Calculated properties

[r²SCAN+rVV10] F-covered α-cristobalite SiO2(101), 4.9 F per nm², ligand transfer F* + B(CH3)3 → CH3* + BF(CH3)2, which hands CH3 to a top Si atom (originally bonded to 3 O and 1 F), 1.63 nm² supercell: zero-point correction to the activation barrier (from the adsorbed state) = 0.04 eV, zero-point correction to the transition-state energy (relative to the separated reactants) = 0.07 eV, zero-point correction to the adsorption energy before reaction = 0.04 eV, zero-point correction to the reaction energy (from the separated reactants to the separated products) = 0.01 eV
[HSE06-D3(BJ)//r²SCAN+rVV10] H-terminated Ge0.875Sn0.125(001)-(2×1) apart from the reaction site, pseudomorphically strained to Ge (−1.9%), reaction Si2H6(g) → SiH3* + SiH3* (dissociative adsorption) at the two atoms of one dimer (bare Ge and bare Ge), 2.56 nm² supercell (remark: not checked against measurements; one random arrangement of the alloy): adsorption energy before reaction (negative if bound) = -0.61 eV, reaction energy (from the separated reactants to the product) = -2.21 eV
[PBEsol on HSE06 geometries] alpha-gallium nitride, pair made of fluorine on the nitrogen site and manganese on the gallium site, charge -1, spin 5/2, about C1 symmetry, nucleus: Ga with 4 N at 1.92 to 1.95 Å, 3.24 Å from the atom with the most spin: quadrupole coupling eQVzz/h of ⁶⁹Ga = -8.63 MHz, net spin on the atom (in its Voronoi cell) = 0.011 electrons
[hybrid DFT (HSE06)] an adatom of Zn on free-standing monolayer 2H-WSe2 (remark: not checked against measurements): formation energy when neutral (from hcp Zn) = 1.15 eV
[hybrid DFT (HSE06)] tetragonal BaTiO3 (P4mm), Al on Ti's site (remark: the perfect host is probably unstable at 0 K; the host's gap is unsure; not checked against measurements): transition level above valence band (+1/-1) = 0.71 eV, transition level below conduction band (+1/-1) = 2.64 eV
[LAK + Landauer transport] the fcc Ir(111) / 3.5 H atoms per nm² / fcc Ir(111) junction, listed from the bottom up, close-packed rows parallel, the two leads aligned (remark: the same calculation in r2SCAN missed its lab check on sharp joins of pure metals; an idealized interface): specific resistance = 0.163 fΩ m², mean electron reflection probability = 23.3 %, Landauer conductance per area = 1.427 ×10¹⁵ S/m²
[rev-vdW-DF2] AbC BcA-stacked PtSSe/HfS2 heterobilayer with PtSSe on top, ordered S-Pt-Se from the bottom, stacking notation starts at the bottom, capitals mark anions, common in-plane lattice imposed on the layers (remark: not checked against measurements): electrostatic potential step (vacuum above minus below) = 666.5 mV, interlayer shear mode of rigid layers = 12.3 cm-1, interlayer breathing mode of rigid layers = 29.3 cm-1
[r²SCAN+rVV10] clean Al(111), surface Al atom (bonded to 9 Al, and to C of the adsorbate; 0.1 Å above the adsorbate-free surface's top heavy atom) beside the adsorbed product of the step CoCp(CO)2 → Co(C5H5)(CO)* + CO*, adsorbate coverage of 0.91 per nm² (remark: the product may have lower forms): shortest bond length Al-Al = 2.81 Å, longest bond length Al-Al = 2.88 Å, bond length Al-C (to the adsorbate) = 2.00 Å
[HISS] interstitial H near the interfaces of the ZrO2/SiO2 stack on Si(001), interface 2, first SiO2/ZrO2 contact, site 2.4 Å inside a-ZrO2, coordinated by 1 O at q = +1, by 2 Zr at q = -1 (remark: one site in one model; shallow levels aren't counted): stable charge with the Fermi level at the VBM of Si = 1 e, stable charge with the Fermi level at the CBM of Si = -1 e
[r²SCAN molecular dynamics] β-Si3N4(0001) with 6.0 NH2 and 6.0 NH per nm², one impact of a neutral 25 eV Ar atom, incident along the normal, aimed at a point 0.1 Å from the highest Si atom, on a line that passes 0.52 Å from H 0.9 Å above the top and 0.98 Å from N at the top, slab at 0 K, depths below the host's highest atom, negative above it (remark: one trajectory, not a mean): gain in potential energy (at 1.2 fs) = -0.01 eV, gain in potential energy (at 7.1 fs) = 0.04 eV, gain in potential energy (at 13 fs) = 0.72 eV, gain in potential energy (at 19 fs) = 3.59 eV, gain in potential energy (at 25.7 fs) = 5.87 eV, gain in potential energy (at 34 fs) = 6.65 eV
[r²SCAN+rVV10] monolayer SiS in the SnS structure, zero polar displacement, variable-cell relaxed (remark: not checked against measurements; the gap closes away from the polar form, so it's sensitive to the k-mesh; the gap closes, so it's sensitive to the k-mesh): energy relative to the polar form = 538.53 meV per 4-atom cell
[rev-vdW-DF2] HCOO adsorbed on Mo(321) precovered with 2.7 CH2CHCH2 per nm², 1.11 nm² cell: shortest bond from adsorbate O to surface Mo = 2.12 Å, O-C bond length within the adsorbate = 1.27 Å, C-H bond length within the adsorbate = 1.11 Å
[hybrid DFT (HSE06)] wurtzite ZnO (P63mc), Cu on Zn's site next to Mg on Zn's site, charge +1, spin 1, about C1 symmetry, nucleus: Mg with 4 O at 1.95 to 1.97 Å, part of the defect, 3.29 Å from the atom with the most spin (remark: the isotropic part lacks core polarization): isotropic ²⁵Mg hyperfine coupling a = 0.39 MHz, axial ²⁵Mg hyperfine coupling b (A∥ = a + 2b) = -0.11 MHz
[rev-vdW-DF2//r²SCAN+rVV10] initially bare InP(110), after adsorbing 8.2 I per nm², reaction HI(g) → I(surface) + 1/2 H2(g), 1.47 nm² cell (remark: r2SCAN+rVV10 missed its lab check on metals; a rebuilt layer, which a real surface needn't reach): mean reaction energy (from zero up to this coverage) = -1.09 eV
[PBEsol on HSE06 geometries] monoclinic HfO2 (P21/c), Zr on Hf's site next to interstitial Cu, charge 0, spin 1/2, about C1 symmetry, nucleus: Cu with 3 O at 1.95 to 2.19 Å, 1 Zr at 2.55 Å and 3 Hf at 2.63 to 2.74 Å, part of the defect, 2.55 Å from the atom with the most spin (remark: this charge is never the stable one): net spin on the atom (in its Voronoi cell) = 0.240 electrons
[DD-PBE0 on HSE06 geometries] diamond-cubic germanium (Fd-3m), substitutional copper, at the measured lattice, charge -2, spin 1/2, about Cs symmetry, nucleus: Cu with 4 Ge at 2.30 to 2.35 Å, part of the defect, 2.35 Å from the atom with the most spin (remark: probably depends on the cell's size; sensitive to the k-mesh): net spin on the atom (in its Voronoi cell) = 0.139 electrons
[DD-PBE0 on HSE06 geometries] monoclinic zirconia (P21/c), pair made of lanthanum on the zirconium site and tantalum on the zirconium site, charge -1, spin 1/2, about C1 symmetry, nucleus: Zr with 7 O at 2.05 to 2.27 Å, 3.41 Å from the atom with the most spin (remark: not checked against measurements): quadrupole coupling eQVzz/h of ⁹¹Zr = -23.5 MHz
[LAK on r²SCAN geometries] amorphous In-Ga-Zn oxide (In:Ga:Zn = 10:1:1), In atom (neighbours O at 2.10, 2.15, 2.20, 2.25 and 2.63 Å; H at 1.98 Å; nearest metal Zn at 3.07 Å; 1.98 Å from the defect) at an O vacancy holding one H (charge 0; as H on metal; the missing O was bonded to 4 In; nearest metals In at 1.9 Å, In at 2.0 Å, In at 2.5 Å, In at 2.9 Å and In at 4.1 Å) (remark: not checked against measurements; a learned potential made the glass; it may ionize in a larger cell; the isotropic part lacks core polarization; this form is never the stable one in HSE06): isotropic ¹¹⁵In hyperfine coupling = 558 MHz, principal ¹¹⁵In hyperfine value (smallest in size) = 531 MHz, principal ¹¹⁵In hyperfine value (middle in size) = 534 MHz, principal ¹¹⁵In hyperfine value (largest in size) = 610 MHz
[r²SCAN-D4//ωB97X-D3(BJ)] gas-phase protolysis Co(tmeda)Cl2 + (CH3)3CNH2 → Co((CH3)3CNH)(tmeda)Cl + HCl, tmeda: tetramethylethylenediamine (remark: the same calculation in ωB97M-V missed its lab check on transition metals' reaction enthalpies): reaction enthalpy at 298 K = 119.0 kJ/mol
[LAK on r²SCAN geometries] amorphous In-Zn oxide (In:Zn = 2:1), In atom (bonded to 6 O; 2.95 Å from the defect) at interstitial H (charge -1; as a hydroxyl; nearest metals In at 2.2 Å, In at 2.5 Å, Zn at 2.5 Å, In at 2.9 Å and Zn at 3.2 Å) (remark: such values missed their lab check, which had only other elements; a learned potential made the glass; it may ionize in a larger cell; metals trap two of the electrons, and in HSE06 such forms are almost never as stable as charge +1): quadrupole coupling C_Q of ¹¹⁵In = -220 MHz
[B3LYP-D4/C-PCM] transition state in the aqueous cleavage of the Si-O bond of Si(CH3)2(OH)-OH (a cluster model of a low-k organosilicate) by water (helped by H3PO4), 3 further explicit waters, etchant at 1 mol/L, direct path with no adduct; at this point: Si-O forms, Si-O breaks and H transfer: Si-O distance (bond to the leaving group) = 1.877 Å, magnitude of the imaginary frequency = 131 cm-1, Si-O distance (forming bond) = 2.373 Å, angle between the forming bond and the bond to the leaving group = 173 degrees
[DFT (r2SCAN)] amorphous oxide with a metal composition of In:Ga:Zn = 2:1:2, Ga atom (bonded to 4 O; to 5 O without the defect; 2.05 Å from the defect) at an O vacancy holding one H (charge +1; as H on metal; the missing O was bonded to 2 In and 1 Ga; nearest metals In at 2.0 Å, Ga at 2.0 Å, In at 2.1 Å, Ga at 3.2 Å and Zn at 3.6 Å) (remark: such values missed their lab check; a learned potential made the glass; includes a lasting rearrangement of the glass): quadrupole coupling C_Q of ⁷¹Ga = 21.5 MHz, field-gradient asymmetry η = 0.61
[DFT (PBEsol)] N-decorated bcc W Σ3(110) twist GB, areal solute density 1/0.85 nm⁻² (remark: only its sign in r2SCAN was checked against measurements): Rice-Wang change in the work of separation per solute atom (negative if embrittling) (solute at its most stable site on either fracture surface) = -1.57 eV
[rev-vdW-DF2] Hf(HN(CH3)2)(N(CH3)2)2(NH2)Cp adsorbed on Hf/N-terminated HfN(100): Hf-C bond length within the adsorbate = 2.50 Å, longest C-C bond length within the adsorbate = 1.45 Å
[DFT (PBEsol)] 5-atom iron nucleus on the surface of monolayer WS2, lowest-energy geometry found, no chemical reaction with the support (remark: the same calculation in r2SCAN+rVV10 missed its lab check; rests on an intact structure that is metastable against reacting with the surface): energy to split into adsorbed clusters of 3 and 2 atoms = 2.08 eV
[r²SCAN+rVV10] In0.5Ga0.5As(110) surface carrying 4.1 adsorbed chlorine atoms per nm², with no adsorbates beforehand, removal of one surface atom as InCl(g), 1.46 nm² supercell (remark: not checked against measurements; a rebuilt layer, which a real surface needn't reach; an upper bound; the alloy is an ordered stand-in): removal energy (at the easiest site found, with any ligands taken from the surface) = 2.92 eV
[r²SCAN+rVV10] OH-terminated α-Al2O3(0001) with a bridging-OH coverage of 15.3 per nm², reaction O-H* + VO(OiPr)3 → O-VO(OiPr)2* + iPrOH (first ligand exchange), 1.37 nm² supercell (remark: not checked against measurements): adsorption energy before reaction (negative if bound) = -1.52 eV, reaction energy (from the separated reactants to the separated products) = -0.59 eV, reaction energy (from the separated reactants to the separated products, at the best site found) = -0.74 eV, reaction energy (from the separated reactants to the adsorbed products, before desorption) = -0.93 eV, desorption energy of the gaseous product = 0.34 eV
[B2GP-PLYP-D3(BJ)//ωB97X-D3(BJ)] the gas-phase dissociative ionization e⁻ + WCl5(NEt2) → WCl5 + NEt2⁺ (rearranged) + 2 e⁻ (remark: not checked against measurements): thermochemical threshold energy at 0 K = 7.65 eV
[r²SCAN+rVV10] non-crystalline CaMgSi2O6, reaction Mg-O + HF → Mg-F + H-O of one molecule with one Mg-O bond, at one 1.91 Å bond picked for a low product, with the attacked Mg bonded to 5 O, and the leaving O to 1 Si, 1 Mg and 1 Ca at angles of 98° and 123° to the bond (remark: this method missed its lab check on reaction energies; a learned potential made the glass; other bonds change too; the search is unsure in glasses with a metal; the molecule falls apart with no barrier; the attacked bond doesn't fully break): reaction energy (from the free gas and the empty glass, negative if favourable) = -1.90 eV
[rev-vdW-DF2] single Ru-for-Mo substitution 4.6 Å deep in the Mo/Si-terminated (110) slab of tetragonal MoSi2: height of Ru above the clean surface's top atoms = -4.58 Å, displacement of Ru from the lattice site = 0.02 Å, distance from Ru to the nearest Si = 2.61 Å, distance from Ru to the nearest Mo = 3.17 Å, Bader charge of Ru = -0.65 e, largest displacement of a host atom = 0.05 Å
[PBEsol ΔSCF on r²SCAN+rVV10 geometries] bare GaAs (110) substrate, N atom (bonded to 2 C and Hf; one of 2 alike) of intact adsorbed Hf(NMe2)4, adsorbate coverage of 0.74 per nm² (remark: not checked against measurements): core-level N 1s binding-energy shift (relative to N bonded to 2 C and Hf in gaseous Hf(NMe2)4) = 0.17 eV
[PBEsol ΔSCF on r²SCAN+rVV10 geometries] bare Co(0001), surface Co atom (bonded to H and 9 Co, and to Si of the adsorbate; 0.1 Å above the adsorbate-free surface's top heavy atom; one of 3 alike) beside the adsorbed product of the step SiH2* → SiH* + H* (earlier: SiH4 dissociates at its bond to H, then the fragment gives H to the face), coverage 1.19 per nm² (remark: its lab check passed, but had no case like this; the product may have lower forms; about the mean of a spin-split line): core-level Co 2p3/2 binding-energy shift (relative to the substrate's own line) = -0.07 eV